First-principles data

Q: What does DFT-PBE give for Pd1 Pt1 S2 Se2 (P2₁/c, no. 14) (remark: doubtful: it relaxed to a cell whose proportions differ from the given one's by over 8%)?
A: The theoretical band gap is 0.7 eV.

Task: estimate the DFT-PBEsol result for InGa₂YN₄ (indium gallium yttrium nitride) (P-42m, no. 111).
Answer: theoretical band gap 0.9 eV

Q: What does DFT-PBEsol give for Zr6C5N (P-3m1)?
A: The theoretical band gap is 0.0 eV.

Q: What does PBE0@PBE give for Mg3N2O8 (P21/c) (-1% uniaxial strain along [001])?
A: The theoretical band gap is 8.0 eV.

Task: estimate the HSE06@PBE result for LiI (lithium iodide) (Fm-3m, no. 225) (at 3 GPa).
Answer: theoretical band gap 5.3 eV
Measurements on LiI (Fm-3m) at ambient pressure find a band gap of 5.9 eV.

Task: estimate the HSE06@PBE result for RbAgO (rubidium silver oxide) (I4/mmm, no. 139) (started as I-4).
Answer: theoretical band gap 3.0 eV

Task: estimate the HSE06@PBE result for MgZnO2 (Cm) (+2% uniaxial strain along [100]).
Answer: theoretical band gap 3.6 eV
Experiment gives Mg0.5Zn0.5O (alloy) a band gap of 4.5 eV (film, metastable solid solution).

Task: estimate the DFT (LDA) result for C2 Mn6 Si1 Sn1 (P4/mmm, no. 123).
Answer: theoretical band gap 0.0 eV

Task: estimate the DFT (r2SCAN) result for SiSe₂ (silicon diselenide) (C2, no. 5) (+2% biaxial strain in the (001) plane).
Answer: theoretical band gap 1.7 eV
When unstrained SiSe2 (phase not stated) is measured, the band gap is 2.4 eV.

Task: estimate the WC result for T2-V₅B₂Si (-1.2% uniaxial strain along [100]).
Answer: theoretical band gap 0.0 eV

Q: What does DFT-PBEsol give for Ge2 Hf1 Si2 Ti1 (F222, no. 22) (+1.6% biaxial strain in the (010) plane, other dimensions held)?
A: The theoretical band gap is 0.0 eV.

Q: What does DFT-PBEsol give for HfZrO₄ (HZO) (Cmmm, no. 65) (+3% biaxial strain in the (001) plane, other dimensions held)?
A: The theoretical band gap is 3.4 eV.